Relaxed structures from a DFT study of these cases:
- a 2-atom Ag cluster on bare rutile TiO2(110)
- a single Ag adatom on bare rutile TiO2(110)
- a 3-atom Ag cluster on bare rutile TiO2(110)
- a 4-atom Ag cluster on bare rutile TiO2(110)
- a 5-atom Ag cluster on bare rutile TiO2(110)
- a 6-atom Ag cluster on bare rutile TiO2(110)

They can include metastable forms and reference structures, such as a clean host or a free molecule. Learned potentials proposed many of the starting structures, and made any amorphous part.

A slab (Ag5H12O78Ti36), relaxed in rev-vdW-DF2 with the first 54 atoms held:
131
Lattice="10.9719 0 0 3.3121 10.4601 0 0 0 28.6" pbc="T T F"
H 0.693 0.504 2
H 3.074 2.247 2
H 5.455 3.991 2
H 7.836 5.734 2
H 10.216 7.477 2
H 12.597 9.221 2
H 6.2 1.511 2.433
O 2.484 1.582 2.391
O 4.865 3.325 2.391
H 8.581 3.255 2.433
H 10.962 4.998 2.433
O 7.245 5.068 2.391
H 2.371 6.741 2.433
O 9.626 6.812 2.391
H 4.751 8.485 2.433
O 12.007 8.555 2.391
H 7.132 10.228 2.433
O 3.415 10.298 2.391
O 6.676 0.872 3.001
O 9.057 2.615 3.001
O 11.438 4.358 3.001
O 2.846 6.102 3.001
O 5.227 7.845 3.001
O 7.608 9.588 3.001
Ti 0 0 4.27
Ti 5.486 0 4.27
O 9.032 0.152 4.27
O 4.321 1.591 4.27
Ti 2.381 1.743 4.27
Ti 7.867 1.743 4.27
O 11.413 1.895 4.27
O 6.701 3.335 4.27
Ti 4.761 3.487 4.27
Ti 10.247 3.487 4.27
O 2.821 3.639 4.27
O 9.082 5.078 4.27
Ti 1.656 5.23 4.27
Ti 7.142 5.23 4.27
O 5.202 5.382 4.27
O 11.463 6.822 4.27
Ti 4.037 6.973 4.27
Ti 9.523 6.973 4.27
O 7.583 7.125 4.27
O 2.871 8.565 4.27
Ti 6.417 8.717 4.27
Ti 11.903 8.717 4.27
O 9.964 8.869 4.27
O 5.252 10.308 4.27
O 6.676 0.872 5.538
O 9.057 2.615 5.538
O 11.438 4.358 5.538
O 2.846 6.102 5.538
O 5.227 7.845 5.538
O 7.608 9.588 5.538
O 2.402 1.731 6.315
O 4.785 3.476 6.318
O 7.165 5.219 6.323
O 9.544 6.961 6.325
O 11.922 8.703 6.323
O 3.331 10.446 6.318
Ti 1.211 0.862 7.487
Ti 3.592 2.606 7.487
Ti 5.964 4.346 7.492
Ti 8.349 6.09 7.486
Ti 10.737 7.839 7.486
Ti 13.12 9.586 7.492
O 8.645 0.697 7.576
O 4.743 1.029 7.6
O 11.02 2.439 7.584
O 7.118 2.771 7.59
O 2.432 4.184 7.584
O 9.5 4.518 7.584
O 4.81 5.923 7.576
O 11.88 6.261 7.583
O 7.195 7.666 7.572
O 3.293 8.005 7.59
O 9.575 9.409 7.572
O 5.671 9.744 7.6
Ti 6.696 0.86 7.698
Ti 9.068 2.607 7.698
Ti 11.453 4.348 7.659
Ti 2.861 6.097 7.698
Ti 5.242 7.83 7.699
Ti 7.625 9.575 7.658
O 2.395 1.738 8.848
O 4.791 3.492 8.88
O 7.16 5.228 8.889
O 9.536 6.969 8.9
O 11.912 8.709 8.889
O 3.311 10.443 8.88
O 6.727 0.837 9.591
O 9.045 2.618 9.591
O 11.433 4.375 9.574
O 2.856 6.122 9.591
O 5.255 7.794 9.592
O 7.652 9.539 9.574
Ti 2.398 1.732 10.648
Ti 4.769 3.469 10.694
Ti 7.152 5.214 10.682
Ti 9.54 6.963 10.691
Ti 11.928 8.711 10.682
Ti 3.339 10.456 10.694
O 4.32 1.599 10.897
O 11.45 1.864 10.905
O 2.853 3.602 10.904
O 5.257 10.319 10.897
O 9.057 0.098 11.034
O 6.713 3.365 11.026
Ti 10.264 3.51 11.008
Ti 12.615 5.231 11.008
O 5.258 5.351 11.034
O 2.851 8.571 11.026
Ti 6.468 8.693 11.008
Ti 8.819 10.415 11.008
Ti 7.885 1.732 11.053
O 9.075 5.102 11.052
O 11.454 6.844 11.052
Ti 4.056 6.962 11.053
O 7.628 7.078 11.059
O 10.007 8.82 11.059
O 11.481 4.311 12.128
O 7.598 9.614 12.128
O 6.631 0.922 12.179
O 9.136 2.543 12.179
O 2.903 6.013 12.179
O 5.204 7.912 12.179
Ag 4.582 9.721 13.55
Ag 10.674 1.404 13.552
Ag 5.094 2.061 13.55
Ag 3.525 4.203 13.552
Ag 2.399 1.731 13.995

A slab (Ag5H12O78Ti36), relaxed in PBEsol with the first 54 atoms held:
131
Lattice="10.9719 0 0 3.3121 10.4601 0 0 0 28.6" pbc="T T F"
H 0.693 0.504 2
H 3.074 2.247 2
H 5.455 3.991 2
H 7.836 5.734 2
H 10.216 7.477 2
H 12.597 9.221 2
H 6.2 1.511 2.433
O 2.484 1.582 2.391
O 4.865 3.325 2.391
H 8.581 3.255 2.433
H 10.962 4.998 2.433
O 7.245 5.068 2.391
H 2.371 6.741 2.433
O 9.626 6.812 2.391
H 4.751 8.485 2.433
O 12.007 8.555 2.391
H 7.132 10.228 2.433
O 3.415 10.298 2.391
O 6.676 0.872 3.001
O 9.057 2.615 3.001
O 11.438 4.358 3.001
O 2.846 6.102 3.001
O 5.227 7.845 3.001
O 7.608 9.588 3.001
Ti 0 0 4.27
Ti 5.486 0 4.27
O 9.032 0.152 4.27
O 4.321 1.591 4.27
Ti 2.381 1.743 4.27
Ti 7.867 1.743 4.27
O 11.413 1.895 4.27
O 6.701 3.335 4.27
Ti 4.761 3.487 4.27
Ti 10.247 3.487 4.27
O 2.821 3.639 4.27
O 9.082 5.078 4.27
Ti 1.656 5.23 4.27
Ti 7.142 5.23 4.27
O 5.202 5.382 4.27
O 11.463 6.822 4.27
Ti 4.037 6.973 4.27
Ti 9.523 6.973 4.27
O 7.583 7.125 4.27
O 2.871 8.565 4.27
Ti 6.417 8.717 4.27
Ti 11.903 8.717 4.27
O 9.964 8.869 4.27
O 5.252 10.308 4.27
O 6.676 0.872 5.538
O 9.057 2.615 5.538
O 11.438 4.358 5.538
O 2.846 6.102 5.538
O 5.227 7.845 5.538
O 7.608 9.588 5.538
O 2.402 1.731 6.316
O 4.776 3.468 6.308
O 7.172 5.221 6.302
O 9.548 6.967 6.308
O 11.916 8.702 6.313
O 3.334 10.452 6.311
Ti 6 4.337 7.441
Ti 13.115 9.555 7.448
Ti 1.219 0.846 7.469
O 11.028 2.437 7.546
Ti 3.604 2.592 7.469
O 2.432 4.179 7.549
O 4.809 5.924 7.534
Ti 8.384 6.088 7.48
O 7.192 7.675 7.55
Ti 10.727 7.812 7.498
O 8.64 0.694 7.551
O 4.741 1.033 7.571
O 7.124 2.775 7.575
Ti 11.461 4.338 7.637
O 9.501 4.513 7.569
Ti 2.874 6.08 7.625
O 11.884 6.26 7.57
Ti 5.256 7.819 7.637
O 3.287 8.002 7.559
O 9.57 9.416 7.568
O 5.668 9.748 7.561
Ti 6.7 0.848 7.673
Ti 9.085 2.585 7.663
Ti 7.628 9.572 7.66
O 7.134 5.236 8.818
O 11.925 8.731 8.849
O 0.014 -0.001 8.858
O 2.396 1.733 8.864
O 4.771 3.487 8.852
O 9.537 6.965 8.851
O 9.114 2.556 9.55
O 11.463 4.319 9.535
O 2.885 6.072 9.532
O 5.239 7.829 9.53
O 6.699 0.853 9.56
O 7.598 9.598 9.552
Ti 0.017 0.003 10.64
Ti 2.413 1.711 10.647
Ti 4.79 3.452 10.632
Ti 7.146 5.231 10.605
Ti 11.913 8.74 10.631
Ti 9.601 6.943 10.699
O 6.685 3.346 10.925
Ti 10.308 3.458 10.936
O 9.058 5.072 10.863
O 11.507 6.865 10.914
Ti 4.005 7.002 10.94
O 7.62 7.07 10.897
Ti 6.431 8.712 10.945
O 10.028 8.829 10.938
O 9.098 0.128 11.021
O 4.308 1.595 11.01
Ti 7.882 1.736 11.009
O 11.467 1.848 11.024
O 2.868 3.569 10.996
Ti 1.734 5.19 10.96
O 5.232 5.31 11.022
O 2.87 8.606 10.976
O 5.247 10.325 11.005
Ti 8.828 10.445 11.011
O 6.698 0.86 12.086
O 9.014 2.736 12.113
O 11.441 4.395 12.077
O 2.869 6.094 12.067
O 5.253 7.8 12.073
O 7.686 9.45 12.111
Ag 8.332 4.58 13.327
Ag 5.868 5.954 13.319
Ag 10.597 6.138 13.444
Ag 8.354 7.48 13.365
Ag 7.412 5.902 15.412

A slab (Ag5H12O78Ti36), relaxed in rev-vdW-DF2 with the first 54 atoms held:
131
Lattice="10.9719 0 0 3.3121 10.4601 0 0 0 28.6" pbc="T T F"
H 0.693 0.504 2
H 3.074 2.247 2
H 5.455 3.991 2
H 7.836 5.734 2
H 10.216 7.477 2
H 12.597 9.221 2
H 6.2 1.511 2.433
O 2.484 1.582 2.391
O 4.865 3.325 2.391
H 8.581 3.255 2.433
H 10.962 4.998 2.433
O 7.245 5.068 2.391
H 2.371 6.741 2.433
O 9.626 6.812 2.391
H 4.751 8.485 2.433
O 12.007 8.555 2.391
H 7.132 10.228 2.433
O 3.415 10.298 2.391
O 6.676 0.872 3.001
O 9.057 2.615 3.001
O 11.438 4.358 3.001
O 2.846 6.102 3.001
O 5.227 7.845 3.001
O 7.608 9.588 3.001
Ti 0 0 4.27
Ti 5.486 0 4.27
O 9.032 0.152 4.27
O 4.321 1.591 4.27
Ti 2.381 1.743 4.27
Ti 7.867 1.743 4.27
O 11.413 1.895 4.27
O 6.701 3.335 4.27
Ti 4.761 3.487 4.27
Ti 10.247 3.487 4.27
O 2.821 3.639 4.27
O 9.082 5.078 4.27
Ti 1.656 5.23 4.27
Ti 7.142 5.23 4.27
O 5.202 5.382 4.27
O 11.463 6.822 4.27
Ti 4.037 6.973 4.27
Ti 9.523 6.973 4.27
O 7.583 7.125 4.27
O 2.871 8.565 4.27
Ti 6.417 8.717 4.27
Ti 11.903 8.717 4.27
O 9.964 8.869 4.27
O 5.252 10.308 4.27
O 6.676 0.872 5.538
O 9.057 2.615 5.538
O 11.438 4.358 5.538
O 2.846 6.102 5.538
O 5.227 7.845 5.538
O 7.608 9.588 5.538
O 2.408 1.722 6.325
O 4.783 3.458 6.316
O 7.177 5.213 6.312
O 9.554 6.96 6.319
O 11.921 8.694 6.322
O 3.34 10.443 6.32
Ti 1.197 0.876 7.489
Ti 3.582 2.622 7.489
Ti 5.977 4.366 7.46
Ti 8.36 6.118 7.501
Ti 10.704 7.843 7.519
Ti 13.092 9.585 7.468
O 8.644 0.689 7.569
O 4.745 1.029 7.603
O 11.03 2.432 7.563
O 7.126 2.769 7.607
O 2.435 4.173 7.564
O 9.503 4.509 7.6
O 4.815 5.918 7.55
O 11.889 6.256 7.601
O 7.198 7.669 7.571
O 3.291 7.998 7.588
O 9.574 9.411 7.589
O 5.672 9.743 7.591
Ti 6.686 0.868 7.712
Ti 9.068 2.606 7.698
Ti 11.446 4.359 7.669
Ti 2.86 6.1 7.656
Ti 5.241 7.84 7.669
Ti 7.613 9.592 7.696
O 2.398 1.729 8.896
O 4.774 3.482 8.885
O 7.138 5.23 8.851
O 9.539 6.962 8.887
O 11.927 8.73 8.882
O 3.328 10.457 8.891
O 6.705 0.847 9.606
O 9.111 2.557 9.59
O 11.469 4.312 9.572
O 2.893 6.063 9.569
O 5.247 7.818 9.568
O 7.611 9.583 9.595
Ti 7.156 5.221 10.645
Ti 2.42 1.703 10.688
Ti 4.799 3.446 10.673
Ti 9.601 6.933 10.743
Ti 11.918 8.726 10.673
Ti 3.334 10.452 10.681
O 9.068 5.062 10.93
O 6.698 3.338 10.982
Ti 10.314 3.449 10.989
O 2.875 3.564 11.044
Ti 1.738 5.181 11.012
O 11.51 6.848 10.954
Ti 4.013 6.987 10.993
O 7.622 7.061 10.969
O 2.876 8.591 11.018
Ti 6.436 8.699 11.001
O 10.029 8.82 10.998
O 5.254 10.313 11.045
O 9.1 0.118 11.072
O 4.319 1.586 11.052
Ti 7.89 1.724 11.073
O 11.472 1.841 11.071
O 5.242 5.308 11.065
Ti 8.833 10.436 11.074
O 11.45 4.381 12.136
O 2.874 6.085 12.133
O 5.258 7.79 12.138
O 6.703 0.852 12.163
O 9.036 2.712 12.183
O 7.676 9.458 12.18
Ag 8.349 4.561 13.461
Ag 5.838 5.926 13.452
Ag 8.376 7.494 13.506
Ag 10.652 6.156 13.581
Ag 7.382 5.877 15.588

A slab (Ag6H12O78Ti36, net moment 2 μB), relaxed in r2SCAN+rVV10 with the first 54 atoms held:
132
Lattice="10.9719 0 0 3.3121 10.4601 0 0 0 28.6" pbc="T T F"
H 0.693 0.504 2
H 3.074 2.247 2
H 5.455 3.991 2
H 7.836 5.734 2
H 10.216 7.477 2
H 12.597 9.221 2
H 6.2 1.511 2.433
O 2.484 1.582 2.391
O 4.865 3.325 2.391
H 8.581 3.255 2.433
H 10.962 4.998 2.433
O 7.245 5.068 2.391
H 2.371 6.741 2.433
O 9.626 6.812 2.391
H 4.751 8.485 2.433
O 12.007 8.555 2.391
H 7.132 10.228 2.433
O 3.415 10.298 2.391
O 6.676 0.872 3.001
O 9.057 2.615 3.001
O 11.438 4.358 3.001
O 2.846 6.102 3.001
O 5.227 7.845 3.001
O 7.608 9.588 3.001
Ti 0 0 4.27
Ti 5.486 0 4.27
O 9.032 0.152 4.27
O 4.321 1.591 4.27
Ti 2.381 1.743 4.27
Ti 7.867 1.743 4.27
O 11.413 1.895 4.27
O 6.701 3.335 4.27
Ti 4.761 3.487 4.27
Ti 10.247 3.487 4.27
O 2.821 3.639 4.27
O 9.082 5.078 4.27
Ti 1.656 5.23 4.27
Ti 7.142 5.23 4.27
O 5.202 5.382 4.27
O 11.463 6.822 4.27
Ti 4.037 6.973 4.27
Ti 9.523 6.973 4.27
O 7.583 7.125 4.27
O 2.871 8.565 4.27
Ti 6.417 8.717 4.27
Ti 11.903 8.717 4.27
O 9.964 8.869 4.27
O 5.252 10.308 4.27
O 6.676 0.872 5.538
O 9.057 2.615 5.538
O 11.438 4.358 5.538
O 2.846 6.102 5.538
O 5.227 7.845 5.538
O 7.608 9.588 5.538
O 2.391 1.722 6.294
O 4.782 3.476 6.287
O 7.169 5.226 6.293
O 9.548 6.97 6.303
O 11.922 8.703 6.307
O 3.327 10.439 6.304
Ti 3.583 2.599 7.44
Ti 5.973 4.35 7.448
Ti 1.205 0.855 7.47
O 11.017 2.445 7.544
Ti 8.362 6.085 7.46
Ti 10.73 7.845 7.474
Ti 13.119 9.568 7.471
O 8.638 0.702 7.553
Ti 6.691 0.861 7.65
O 4.746 1.02 7.582
Ti 9.075 2.591 7.625
O 7.128 2.765 7.573
O 2.425 4.189 7.555
Ti 11.453 4.351 7.627
O 9.506 4.511 7.556
O 4.806 5.936 7.567
Ti 2.858 6.094 7.649
O 11.886 6.252 7.567
O 7.186 7.678 7.568
O 3.296 7.998 7.571
O 9.569 9.418 7.561
O 5.679 9.737 7.581
Ti 5.25 7.832 7.677
Ti 7.619 9.572 7.671
O 2.377 1.723 8.823
O 4.774 3.481 8.79
O 7.171 5.236 8.823
O 9.541 6.969 8.856
O 11.917 8.71 8.862
O 3.318 10.448 8.855
O 6.726 0.823 9.568
O 9.1 2.588 9.55
O 11.435 4.359 9.552
O 2.836 6.127 9.567
O 5.234 7.857 9.589
O 7.644 9.552 9.585
Ti 2.408 1.72 10.618
Ti 4.772 3.472 10.57
Ti 7.138 5.22 10.616
Ti 9.538 6.974 10.645
Ti 3.317 10.428 10.649
Ti 11.916 8.705 10.656
O 6.703 3.348 10.844
O 4.32 1.601 10.857
Ti 10.236 3.454 10.907
O 2.845 3.594 10.853
O 5.227 5.341 10.863
O 9.065 0.115 11.032
Ti 7.875 1.683 10.969
O 11.44 1.839 11.008
O 9.078 5.104 11
Ti 12.592 5.224 10.964
O 11.451 6.828 11.02
Ti 3.997 6.962 10.973
O 7.63 7.094 11
O 2.868 8.569 11.043
Ti 6.405 8.68 11.038
O 9.99 8.831 11.046
O 5.229 10.307 10.993
Ti 8.81 10.401 10.969
O 6.62 0.967 12.13
O 9.055 2.637 12.109
O 11.455 4.304 12.109
O 2.915 5.969 12.129
O 7.567 9.677 12.149
O 5.28 7.718 12.153
Ag 3.62 1.17 13.418
Ag 1.395 2.627 13.37
Ag 8.11 4.285 13.376
Ag 5.885 5.742 13.421
Ag 5.895 2.797 13.508
Ag 3.608 4.116 13.505

A slab (Ag6H12O78Ti36, net moment 2 μB), relaxed in r2SCAN+rVV10 with the first 54 atoms held:
132
Lattice="10.9719 0 0 3.3121 10.4601 0 0 0 28.6" pbc="T T F"
H 0.693 0.504 2
H 3.074 2.247 2
H 5.455 3.991 2
H 7.836 5.734 2
H 10.216 7.477 2
H 12.597 9.221 2
H 6.2 1.511 2.433
O 2.484 1.582 2.391
O 4.865 3.325 2.391
H 8.581 3.255 2.433
H 10.962 4.998 2.433
O 7.245 5.068 2.391
H 2.371 6.741 2.433
O 9.626 6.812 2.391
H 4.751 8.485 2.433
O 12.007 8.555 2.391
H 7.132 10.228 2.433
O 3.415 10.298 2.391
O 6.676 0.872 3.001
O 9.057 2.615 3.001
O 11.438 4.358 3.001
O 2.846 6.102 3.001
O 5.227 7.845 3.001
O 7.608 9.588 3.001
Ti 0 0 4.27
Ti 5.486 0 4.27
O 9.032 0.152 4.27
O 4.321 1.591 4.27
Ti 2.381 1.743 4.27
Ti 7.867 1.743 4.27
O 11.413 1.895 4.27
O 6.701 3.335 4.27
Ti 4.761 3.487 4.27
Ti 10.247 3.487 4.27
O 2.821 3.639 4.27
O 9.082 5.078 4.27
Ti 1.656 5.23 4.27
Ti 7.142 5.23 4.27
O 5.202 5.382 4.27
O 11.463 6.822 4.27
Ti 4.037 6.973 4.27
Ti 9.523 6.973 4.27
O 7.583 7.125 4.27
O 2.871 8.565 4.27
Ti 6.417 8.717 4.27
Ti 11.903 8.717 4.27
O 9.964 8.869 4.27
O 5.252 10.308 4.27
O 6.676 0.872 5.538
O 9.057 2.615 5.538
O 11.438 4.358 5.538
O 2.846 6.102 5.538
O 5.227 7.845 5.538
O 7.608 9.588 5.538
O 2.402 1.729 6.29
O 4.788 3.478 6.295
O 7.166 5.219 6.305
O 9.543 6.961 6.304
O 11.925 8.705 6.305
O 3.324 10.439 6.301
Ti 1.203 0.858 7.45
Ti 3.594 2.611 7.441
Ti 5.975 4.353 7.472
Ti 8.355 6.093 7.468
Ti 10.728 7.84 7.47
Ti 13.107 9.572 7.474
O 8.64 0.702 7.562
O 4.744 1.024 7.57
O 11.017 2.444 7.554
Ti 9.075 2.599 7.632
O 7.128 2.765 7.575
O 2.428 4.186 7.56
Ti 11.451 4.353 7.648
O 9.504 4.509 7.572
O 4.808 5.932 7.562
O 11.885 6.253 7.567
O 7.188 7.672 7.556
Ti 5.243 7.833 7.634
O 3.297 7.998 7.575
O 9.57 9.417 7.55
Ti 7.623 9.578 7.649
O 5.676 9.738 7.566
Ti 6.691 0.864 7.667
Ti 2.86 6.093 7.668
O 2.384 1.73 8.811
O 4.779 3.484 8.835
O 7.158 5.224 8.849
O 9.543 6.97 8.853
O 11.913 8.706 8.853
O 3.331 10.456 8.851
O 6.7 0.834 9.564
O 9.083 2.6 9.562
O 11.447 4.364 9.558
O 2.847 6.099 9.565
O 5.248 7.836 9.561
O 7.643 9.559 9.557
Ti 2.408 1.74 10.585
Ti 4.774 3.471 10.628
Ti 7.145 5.208 10.638
Ti 9.555 6.974 10.647
Ti 11.91 8.697 10.647
Ti 3.326 10.445 10.638
O 4.303 1.594 10.919
O 2.843 3.587 10.925
O 9.076 0.113 11.01
Ti 7.925 1.704 10.994
O 11.456 1.848 11
O 6.705 3.357 10.97
Ti 10.197 3.5 10.95
O 9.072 5.101 10.996
Ti 12.616 5.234 10.962
O 5.249 5.345 10.979
O 11.458 6.824 11.022
Ti 4.04 7.006 10.992
O 7.626 7.076 11.004
O 2.872 8.585 11.003
Ti 6.439 8.633 10.954
O 9.99 8.831 11.03
O 5.244 10.33 10.992
Ti 8.824 10.416 10.958
O 6.656 0.906 12.124
O 9.078 2.604 12.099
O 11.48 4.297 12.12
O 2.896 6.041 12.125
O 5.246 7.838 12.099
O 7.585 9.616 12.119
Ag 2.846 0.308 13.341
Ag 1.165 2.579 13.34
Ag 5.668 2.47 13.381
Ag 4.1 4.631 13.379
Ag 3.451 2.513 14.844
Ag 1.272 0.904 15.403

A slab (Ag6H12O78Ti36, net moment 1.3 μB), relaxed in r2SCAN+rVV10 with the first 54 atoms held:
132
Lattice="10.9719 0 0 3.3121 10.4601 0 0 0 28.6" pbc="T T F"
H 0.693 0.504 2
H 3.074 2.247 2
H 5.455 3.991 2
H 7.836 5.734 2
H 10.216 7.477 2
H 12.597 9.221 2
H 6.2 1.511 2.433
O 2.484 1.582 2.391
O 4.865 3.325 2.391
H 8.581 3.255 2.433
H 10.962 4.998 2.433
O 7.245 5.068 2.391
H 2.371 6.741 2.433
O 9.626 6.812 2.391
H 4.751 8.485 2.433
O 12.007 8.555 2.391
H 7.132 10.228 2.433
O 3.415 10.298 2.391
O 6.676 0.872 3.001
O 9.057 2.615 3.001
O 11.438 4.358 3.001
O 2.846 6.102 3.001
O 5.227 7.845 3.001
O 7.608 9.588 3.001
Ti 0 0 4.27
Ti 5.486 0 4.27
O 9.032 0.152 4.27
O 4.321 1.591 4.27
Ti 2.381 1.743 4.27
Ti 7.867 1.743 4.27
O 11.413 1.895 4.27
O 6.701 3.335 4.27
Ti 4.761 3.487 4.27
Ti 10.247 3.487 4.27
O 2.821 3.639 4.27
O 9.082 5.078 4.27
Ti 1.656 5.23 4.27
Ti 7.142 5.23 4.27
O 5.202 5.382 4.27
O 11.463 6.822 4.27
Ti 4.037 6.973 4.27
Ti 9.523 6.973 4.27
O 7.583 7.125 4.27
O 2.871 8.565 4.27
Ti 6.417 8.717 4.27
Ti 11.903 8.717 4.27
O 9.964 8.869 4.27
O 5.252 10.308 4.27
O 6.676 0.872 5.538
O 9.057 2.615 5.538
O 11.438 4.358 5.538
O 2.846 6.102 5.538
O 5.227 7.845 5.538
O 7.608 9.588 5.538
O 2.396 1.722 6.295
O 4.782 3.474 6.289
O 7.167 5.225 6.295
O 9.547 6.968 6.305
O 11.922 8.704 6.31
O 3.326 10.44 6.305
Ti 3.585 2.601 7.447
Ti 5.972 4.354 7.446
O 8.643 0.696 7.548
Ti 1.205 0.859 7.463
O 11.022 2.438 7.545
Ti 8.358 6.089 7.463
Ti 10.728 7.842 7.47
Ti 13.114 9.573 7.469
Ti 6.69 0.861 7.635
O 4.741 1.025 7.576
Ti 9.072 2.597 7.611
O 7.123 2.771 7.566
O 2.429 4.183 7.555
Ti 11.453 4.351 7.614
O 9.502 4.516 7.557
O 4.811 5.929 7.566
Ti 2.858 6.096 7.634
O 11.881 6.259 7.561
O 7.19 7.671 7.564
O 3.292 8.004 7.569
O 9.573 9.411 7.557
O 5.674 9.744 7.575
Ti 5.246 7.836 7.661
Ti 7.621 9.573 7.656
O 2.379 1.724 8.827
O 4.773 3.48 8.793
O 7.169 5.236 8.826
O 9.539 6.971 8.856
O 11.916 8.711 8.866
O 3.32 10.449 8.856
O 9.097 2.59 9.54
O 11.438 4.356 9.542
O 6.728 0.819 9.556
O 2.836 6.127 9.556
O 5.233 7.859 9.58
O 7.646 9.548 9.577
Ti 2.405 1.72 10.621
Ti 4.773 3.473 10.574
Ti 7.143 5.223 10.62
Ti 9.532 6.972 10.644
Ti 3.324 10.431 10.643
Ti 11.916 8.704 10.655
O 6.701 3.349 10.843
O 2.847 3.594 10.85
O 4.319 1.604 10.854
Ti 10.242 3.456 10.898
Ti 12.6 5.226 10.95
O 5.228 5.339 10.86
O 9.066 0.103 11.022
Ti 7.877 1.691 10.952
O 11.437 1.836 10.992
O 9.082 5.107 10.986
O 11.451 6.838 11.015
Ti 4.007 6.962 10.96
O 7.634 7.095 10.997
O 2.856 8.571 11.034
Ti 6.408 8.687 11.027
O 10.001 8.83 11.04
O 5.224 10.309 10.993
Ti 8.811 10.41 10.958
O 6.626 0.966 12.115
O 9.058 2.634 12.095
O 11.455 4.306 12.096
O 2.913 5.974 12.115
O 5.28 7.72 12.138
O 7.569 9.679 12.136
Ag 3.628 1.206 13.418
Ag 1.371 2.62 13.379
Ag 8.153 4.306 13.38
Ag 5.897 5.72 13.419
Ag 5.925 2.828 13.491
Ag 3.599 4.099 13.489

A slab (Ag6H12O78Ti36, net moment 0.9 μB), relaxed in r2SCAN+rVV10 with the first 54 atoms held:
132
Lattice="10.9719 0 0 3.3121 10.4601 0 0 0 28.6" pbc="T T F"
H 0.693 0.504 2
H 3.074 2.247 2
H 5.455 3.991 2
H 7.836 5.734 2
H 10.216 7.477 2
H 12.597 9.221 2
H 6.2 1.511 2.433
O 2.484 1.582 2.391
O 4.865 3.325 2.391
H 8.581 3.255 2.433
H 10.962 4.998 2.433
O 7.245 5.068 2.391
H 2.371 6.741 2.433
O 9.626 6.812 2.391
H 4.751 8.485 2.433
O 12.007 8.555 2.391
H 7.132 10.228 2.433
O 3.415 10.298 2.391
O 6.676 0.872 3.001
O 9.057 2.615 3.001
O 11.438 4.358 3.001
O 2.846 6.102 3.001
O 5.227 7.845 3.001
O 7.608 9.588 3.001
Ti 0 0 4.27
Ti 5.486 0 4.27
O 9.032 0.152 4.27
O 4.321 1.591 4.27
Ti 2.381 1.743 4.27
Ti 7.867 1.743 4.27
O 11.413 1.895 4.27
O 6.701 3.335 4.27
Ti 4.761 3.487 4.27
Ti 10.247 3.487 4.27
O 2.821 3.639 4.27
O 9.082 5.078 4.27
Ti 1.656 5.23 4.27
Ti 7.142 5.23 4.27
O 5.202 5.382 4.27
O 11.463 6.822 4.27
Ti 4.037 6.973 4.27
Ti 9.523 6.973 4.27
O 7.583 7.125 4.27
O 2.871 8.565 4.27
Ti 6.417 8.717 4.27
Ti 11.903 8.717 4.27
O 9.964 8.869 4.27
O 5.252 10.308 4.27
O 6.676 0.872 5.538
O 9.057 2.615 5.538
O 11.438 4.358 5.538
O 2.846 6.102 5.538
O 5.227 7.845 5.538
O 7.608 9.588 5.538
O 2.392 1.724 6.302
O 4.78 3.473 6.291
O 7.169 5.222 6.297
O 9.546 6.963 6.304
O 11.923 8.704 6.307
O 3.333 10.449 6.307
Ti 3.587 2.602 7.448
Ti 5.974 4.351 7.446
Ti 1.207 0.859 7.474
Ti 8.354 6.094 7.466
Ti 10.734 7.836 7.468
Ti 13.114 9.578 7.467
O 8.643 0.695 7.551
Ti 6.694 0.86 7.64
O 4.74 1.027 7.565
O 11.023 2.44 7.56
Ti 9.072 2.603 7.641
O 7.122 2.772 7.566
O 2.429 4.182 7.552
Ti 11.453 4.346 7.626
O 9.504 4.515 7.572
O 4.812 5.926 7.554
Ti 2.861 6.092 7.641
O 11.88 6.257 7.569
O 7.192 7.671 7.561
Ti 5.242 7.835 7.643
O 3.291 8.004 7.562
O 9.571 9.411 7.558
Ti 7.623 9.579 7.626
O 5.673 9.746 7.572
O 4.769 3.477 8.809
O 7.157 5.225 8.832
O 2.397 1.739 8.853
O 9.537 6.968 8.852
O 11.92 8.713 8.856
O 3.325 10.453 8.858
O 6.715 0.842 9.55
O 2.859 6.109 9.549
O 9.08 2.578 9.554
O 11.462 4.342 9.558
O 5.227 7.839 9.554
O 7.628 9.578 9.558
Ti 2.396 1.731 10.641
Ti 4.78 3.477 10.587
Ti 7.156 5.216 10.624
Ti 9.531 6.957 10.638
Ti 11.92 8.706 10.645
Ti 3.334 10.453 10.646
Ti 7.911 1.699 10.93
O 6.682 3.342 10.926
O 5.227 5.328 10.934
Ti 4.031 6.997 10.931
O 9.069 0.106 11.016
O 4.316 1.617 10.987
O 11.451 1.85 11.012
Ti 10.301 3.465 10.98
O 2.868 3.595 10.995
O 9.079 5.098 10.977
Ti 12.597 5.231 10.962
O 11.461 6.849 10.996
O 7.624 7.085 10.984
O 2.863 8.582 11.01
Ti 6.436 8.743 10.98
O 10.013 8.826 11.003
O 5.244 10.326 11.005
Ti 8.813 10.399 10.963
O 6.668 0.903 12.11
O 9.034 2.648 12.113
O 11.456 4.351 12.092
O 2.894 6.055 12.111
O 5.274 7.784 12.113
O 7.627 9.579 12.092
Ag 5.45 2.221 13.363
Ag 8.016 4.182 13.381
Ag 3.779 4.49 13.359
Ag 6.437 6.352 13.38
Ag 5.925 4.322 15.028
Ag 3.699 2.69 15.325
